First-principles data

crystal	symmetry	theory	mean electron mass [m_e]
Cd4MgS4Te	I-4m2	TASK	0.23